Calculated properties

When SbSc4Te4 [C2/m] is calculated with DFT-LDA (remark: doubtful: it includes the strain energy of another functional's geometry), the ΔEf is -1.26 eV atom⁻¹.

We ran SevenNet-0 (machine-learned potential) on CuHg2GaTeS3 [Cm] and found that its ΔEf is -0.29 eV atom⁻¹.

We ran AM05 on BaF6PbSr [Imm2] (remark: doubtful: it includes the strain energy of another functional's geometry) and found that its ΔEf is -3.31 eV atom⁻¹.

We ran DFT-LDA on Au2Cu2Pd [C2/m] (remark: doubtful: it includes the strain energy of another functional's geometry) and found that its ΔEf is -0.06 eV atom⁻¹.

When Sr4TiRuO8 [Cmmm] is calculated with BEEF-vdW (remark: doubtful: it includes the strain energy of another functional's geometry), the ΔEf is -2.66 eV atom⁻¹.

When CsNaHgTe2 [I-4m2] is calculated with DFT-LDA (remark: doubtful: it includes the strain energy of another functional's geometry), the ΔEf is -0.71 eV atom⁻¹.

We ran TM on a 2D sheet of AgCuS6 [C2/m] (layer count 1) (remark: doubtful: it includes the strain energy of another functional's geometry) and found that its ΔEf is 0.03 eV atom⁻¹.

When Nb2PdS6 [C2/m] is calculated with TM (remark: doubtful: it includes the strain energy of another functional's geometry), the ΔEf is -0.93 eV atom⁻¹.

We ran BLYP on AlS2Sn [R-3m] (remark: doubtful: it includes the strain energy of another functional's geometry) and found that its ΔEf is -0.73 eV atom⁻¹.

When Al8AsN2P4Sb [Fmm2] is calculated with DFT (PBEsol), the ΔEf is -0.49 eV atom⁻¹.

When Al5Cu2Ir2Ni [Amm2] is calculated with r2SCAN meta-GGA, the ΔEf is -0.64 eV atom⁻¹.

We ran DFT (PBEsol) on CHf3N2Zr [R3m] and found that its ΔEf is -1.36 eV atom⁻¹.

When AlCu3Ti [R3m] is calculated with r2SCAN meta-GGA (remark: doubtful: it includes the strain energy of another functional's geometry), the ΔEf is -0.16 eV atom⁻¹.

When Sc2HfZn6 [P6/mmm] is calculated with DFT (PBEsol), the ΔEf is -0.34 eV atom⁻¹.

We ran DFT (PBEsol) on FeCo4Pt5 [Pmmm] and found that its ΔEf is -0.10 eV atom⁻¹.

We ran DFT-LDA on Al3AsB4N6 [R3m] (remark: doubtful: it includes the strain energy of another functional's geometry) and found that its ΔEf is -1.03 eV atom⁻¹.

We ran DFT (PBEsol) on MgOsO4 [Cmmm] and found that its ΔEf is -1.62 eV atom⁻¹.

We ran rev-vdW-DF2 on ordered Hf0.5Zr0.5TiSnS6 [P1] and found that its ΔEf is -1.19 eV atom⁻¹.

When MgTiNi2Bi2 [I-42d] is calculated with HSE06 hybrid DFT, the ΔEf is -0.40 eV atom⁻¹.

We ran HSE06+D3(BJ) on a 2D sheet of NbS8W3 [Pm] (layer count 1) (remark: doubtful: it includes the strain energy of another functional's geometry) and found that its ΔEf is -0.91 eV atom⁻¹.

When Hf2Ti2SnS10 [C2/m] is calculated with rVV10, the ΔEf is -1.32 eV atom⁻¹.

When PdTa3 [Cmmm] is calculated with r2SCAN meta-GGA, the ΔEf is -0.15 eV atom⁻¹.

We ran HSE06 hybrid DFT on C3GeSi3Sn [Amm2] (remark: doubtful: it includes the strain energy of another functional's geometry) and found that its ΔEf is 0.27 eV atom⁻¹.

We ran GAM on Ba2CdP2 [Cmc21] (remark: doubtful: it includes the strain energy of another functional's geometry) and found that its ΔEf is -0.50 eV atom⁻¹.